PET-MAD-S 1.6 (machine-learned potential) run on Cu5Sc [F-43m] finished: volume = 13.1 A^3/atom
DFT (PBEsol) run on L11 CuPt, under uniaxial strain of -1.5% in the [11-20] direction finished: volume = 13.4 A^3/atom
PET-MAD-S 1.6 (machine-learned potential) run on Mg6RhPt5 [Cmmm], -3% uniaxial strain along [010] finished: volume = 15.2 A^3/atom
r2SCAN+rVV10 run on VMoS2Se2 [C2/m] finished: volume = 19.0 A^3/atom